formula  space group  case  functional  result
TaSi2C3  P3m1  +2% uniaxial strain along [0001]  r²SCAN  lattice constant a 3.153 Å; lattice constant c 8.212 Å; density 6.414 g/cm³; mean distance to the nearest neighbour 1.939 Å; shortest distance from C to its first shell of neighbours 1.910 Å; longest distance from C to its first shell of neighbours 2.200 Å
Ca$_4$MgTe$_2$S$_3$  Imm2  -  MS-PBEl  formation energy -1.75 eV/atom
YAu$_2$Si$_2$  I4/mmm  -  LDA (VWN)  density of states within about 0.2 eV of the Fermi level 0.242 states/eV per atom
CuAgIn2Se2Te2  P1  +1.5% shear strain between [010] and [100]  TPSSh  calculated smallest direct gap 0.620 eV